Compound & Symmetry & Case & Method & Result \\
\hline
Mo$_{2}$Ge & I4/mmm & - & rVV10 & density of states within about 0.2 eV of the Fermi level 0.707 states/eV per atom; mean Fermi velocity 4.241 10⁵ m/s \\
ScTiInAl & I4/mmm & on the lattice of ZrScInAl & DFT-PBEsol & density of states within about 0.2 eV of the Fermi level 0.777 states/eV per atom; spin polarisation near the Fermi level -1.61 %; largest spin moment on one atom 0.884 μB \\
Zr2SiP3 & P-4m2 & - & rev-vdW-DF2 & density of states within about 0.2 eV of the Fermi level 0.285 states/eV per atom \\
Ti3Ir2NiZnAl2 & Amm2 & - & hybrid DFT (HSE06) & density of states within about 0.2 eV of the Fermi level 0.385 states/eV per atom \\